Computed values

gahnite (Al2ZnO4) / HSE / formation energy from the elements -2.76 eV/atom; vs experimental value: formation enthalpy = -493.6 kcal/mol, or -3.058 eV/atom (gahnite, 298 K)
Nb2O3 (C2/c), (100) surface / r²SCAN / work function φ 4.09 eV
YbVO3 (Pnma) / r²SCAN / maximum local magnetic moment 1.24 μB / magnetization 0.21 T; vs experimental value: ordered moment = 1.2 μB (distorted perovskite, for V, 4.2 K, neutron diffraction)
SnPt2Ca2 (C2/c, no. 15) / r2SCAN+rVV10 / calculated E_gap 0.00 eV
SnCaO2 (Pmmn, no. 59) / HSE / calculated smallest direct gap 1.26 eV / calculated Eg (with SOC) 1.11 eV
SnMg7Ca24O32 (Fmmm, no. 69) / r²SCAN / mean atomic volume 12.9 Å3/atom
GaHg2AgTe4 (I-42m, no. 121) / HSE06+D3 / mean atomic volume 31.3 Å3/atom
Ta5C4 (I4/m), (310) surface / r²SCAN / work function φ 3.67 eV
CuPtNb6 (Pm-3, no. 200) / r²SCAN / calculated density 9.98 g/cc / decomposition energy ΔEd (compound minus competing phases) 41 meV/atom / E_coh 6.23 eV/atom / N(EF) 1.19 per eV per atom
Zr27MnTe26 (P-6m2, no. 187) / r²SCAN / calculated density 7.41 g/cc / decomposition energy ΔEd (compound minus competing phases) 53 meV/atom / E_coh 4.95 eV/atom / N(EF) 0.17 per eV per atom
CuLuS2 (P3m1, no. 156) / DD-r2SCANH with spin-orbit coupling / bandgap difference (lowest direct − fundamental, DD-r2SCANH) 0.63 eV
Gd11InAl20O48 (F222) / r²SCAN (remark: the magnetic order is undecided) / magnetic moment 0.09 Bohr magnetons per atom
Cs3CoN6O12 (Fm-3, no. 202) / r2SCAN+rVV10 / calculated density 3.62 g/cc / decomposition energy ΔEd (compound minus competing phases) 73 meV/atom / E_coh 4.09 eV/atom
galena (PbS) / G0W0 with spin-orbit coupling / calculated E_gap 0.42 eV; vs experimental value: band gap = 0.41 eV (bulk)
MnBi2Te4 (R-3m, no. 166) / r2SCAN+rVV10 / degree of elongation of the equilibrium particle shape 1 / flatness of the equilibrium crystal shape 2.95 / dominant facet family's share of the equilibrium crystal shape (ECS) area 56 % / mean surface energy of the equilibrium morphology 0.30 J/m² / energy of formation of a 5 nm nanocrystal -0.248 eV/atom / Wulff shape sphericity Ψ 0.76
MgCdSi2As4 (I-4), Li on Cd's site / a hydrogen-like model (on r2SCAN's band mass) (remark: a hydrogen-like estimate) / acceptor ionization energy 0.03 eV / depth of the deepest CTL from the closest band edge 0.03 eV
ScYSrTe4 (P2/m, no. 10) / HSE / calculated smallest direct gap 1.05 eV / calculated Eg (with SOC) 0.77 eV / calculated density 5.00 g/cc / decomposition energy ΔEd (compound minus competing phases) 26 meV/atom
Cs2TeSe4 (C2/m, no. 12) / HSE / calculated smallest direct gap 1.88 eV
Ag2KSbS4 (P3221, no. 154) / r2SCAN+rVV10 / lowest antisite pair formation energy 1.11 eV
Hg2Mo2TeO9 (P21/c) / r2SCAN+rVV10 (remark: with most of the surface rearranged) / degree of elongation of the equilibrium particle shape 1.01 / flatness of the equilibrium crystal shape 1.31 / dominant facet family's share of the equilibrium crystal shape (ECS) area 40 % / mean surface energy of the equilibrium morphology 0.56 J/m² / energy of formation of a 5 nm nanocrystal -1.475 eV/atom / Wulff shape sphericity Ψ 0.91
Ga3CuPr (I4mm, no. 107) / r2SCAN+rVV10 / modulus of rigidity (G) 53 GPa / elastic modulus 133 GPa
Ag2SeO4 (Fddd, no. 70) / HSEsol / calculated smallest direct gap 2.37 eV / calculated density 5.88 g/cc / decomposition energy ΔEd (compound minus competing phases) -65 meV/atom
Si32C32O (Cm, no. 8), ISPIN = 1 / r²SCAN / formation energy from the elements -0.27 eV/atom
Ni3Lu2Si (P63/mmc, no. 194) / r²SCAN / modulus of rigidity (G) 78 GPa / elastic modulus 197 GPa
InSr2Ge (P21/m, no. 11) / r²SCAN / calculated E_gap 0.00 eV
Mo32C15F (P2), no spin / r²SCAN / mean atomic volume 12.5 Å3/atom
SnFe2U2 (P4/mbm, no. 127) / r²SCAN / magnetic moment 0.24 Bohr magnetons per atom
Al8Mn4Zr (I4/mmm, no. 139), double counting: fixed, kelvin: 600, wavelength: 633 / r2SCAN+DMFT at 600 K with a fixed double counting, paramagnetic, from the conductivity under 0.5 eV / ħω_p (DMFT, σ(ω) integrated from 0 to 0.5 eV) 4.00 eV
mu-Nb6Fe7 (R-3m) / r²SCAN / modulus of rigidity (G) 91 GPa / elastic modulus 233 GPa
MoPrO4 (C2/c, no. 15) / r2SCAN+U / modulus of rigidity (G) 62 GPa / elastic modulus 162 GPa
InY2 (Pnma, no. 62), (201) facet / r²SCAN / surface energy σ 1.06 J/m²
Ca2NiWO6 (P21/c) / r2SCAN+U+rVV10 / modulus of rigidity (G) 81 GPa / elastic modulus 209 GPa